Calculated properties

1. gaseous SeHEt⁻, doublet, in loosely held pieces, anion of: ethylhydridoselenium: ωB97X-D3(BJ) (remark: the ion is at best metastable) shortest Se–H distance 1.470 Å